{"compound": "Cd2Hg3STe4", "space_group": "Cm", "system": "under uniaxial strain of -2.4% in the [010] direction, other dimensions fixed", "method": "r²SCAN", "softest optical mode frequency at q = 0 (negative if unstable) [cm-1]": 14.01}